Simulation summary

p(2×2)-O/Ir(111) (0.25 ML, fcc hollow), surface Ir atom (bonded to 9 Ir; 1.3 Å below the surface's top heavy atom; one of 4 alike) / PBEsol ΔSCF on r2SCAN+rVV10 geometries / core-level Ir 4f7/2 binding energy (from the Fermi level, calibrated to one measured line): 60.12 eV / core-level Ir 4f7/2 binding-energy shift (relative to the substrate's own line): -0.69 eV